Calculated properties

compound; symmetry; case; method; remark; result
In2NaS3; P-3m1; -; DFT (r2SCAN); -; magnetic moment 0.00 μB per atom
Ga4Sb3Sn; I-42m; -; r2SCAN, with independent particles; -; "film's extinction coefficient k at 365 nm 2.33; film's refractive index n at 365 nm 3.90"
Ag2MgSiTe4; Pmn2_1; -; DFT (r2SCAN); -; magnetic moment 0.00 μB per atom
Li2BaTe2; Pnma; -; DFT (r2SCAN); -; "shear modulus 18 GPa; Young's modulus 44 GPa"
NiO6Pb2Te; C2/m; -; hybrid DFT (HSE06); -; volume 12.7 Å³ per atom
(010)-oriented B2C14Ca surface; Imm2; -; DFT (r2SCAN); may be polar; surface energy 0.58 J/m²
Zr3Zn3N; Fd-3m; -; phonons alone in r2SCAN, at 300 K; -; "mean free path of electrons at 300 K in r2SCAN, with any correction for spin-orbit coupling 3.0 nm; phonon-limited resistivity at 300 K in r2SCAN, with any correction for spin-orbit coupling 127.89 μΩ cm"
LaAgZnTeO6; P21; (10-1) surface; DFT (r2SCAN); perhaps lowered by a distortion; surface energy 0.76 J/m²
CuZnAuSiTe4; I-4; -; DFT (r2SCAN); -; "density 6.43 g/cm³; energy above competing phases 49 meV/atom; cohesive energy 3.00 eV/atom"
NaCl-type scandium monoselenide; -; -; DFT (r2SCAN); -; "phonon-limited resistivity at 300 K along the best direction in r2SCAN 66.60 μΩ cm; ratio of the highest to the lowest resistivity by direction in r2SCAN 1.00; phonon-limited resistivity at 77 K by Ziman's formula in r2SCAN 14.56 μΩ cm; rise of the phonon-limited resistivity with temperature at 300 K in r2SCAN 0.342 % per K; Drude lifetime of the electrons at 300 K in r2SCAN 2.0 fs; plasma energy in r2SCAN 6.01 eV"
delafossite copper gallium oxide; R-3m; temperature: 300; Boltzmann equation in r2SCAN+U; -; "mean lattice thermal conductivity in r2SCAN+U at 300 K 29.9 W/(m K); lattice thermal conductivity in its worst direction at 300 K by the Boltzmann equation in r2SCAN+U 23.94 W/(m K); ratio of the best direction's lattice thermal conductivity to the worst's at 300 K by the Boltzmann equation in r2SCAN+U 1.75; mean width of the phonons, as a share of their frequency, at 300 K by the Boltzmann equation in r2SCAN+U 1.94 %; share of the lattice thermal conductivity that is tunnelling between modes at 300 K by the Boltzmann equation in r2SCAN+U 0.51 %"
Ge2OF5; C2; -; G0W0 from r2SCAN; -; "narrowing of the bands at the Fermi level by G0W0 from r2SCAN 0.00 %; occupied bandwidth by G0W0 from r2SCAN 2.38 eV; quasiparticle weight Z at the Fermi level by G0W0 from r2SCAN 0.60"